compound  space group  case  functional  remark  magnetic moment per atom [μ_B/atom]
Ir3Co4  R3m, #160  -  BEEF-vdW  -  0.97
FePt2Ni6  C2/m  (001) surface, 21.6 Å film  r2SCAN  -  0.92
UCoAl  P-62m, #189  (10-10) surface plane, 16.7 Å film  PBEsol  doubtful  0.39
Co2PdNi  P-6m2  (11-20) surface, 3.8 Å film  vdW-DF2  -  1.20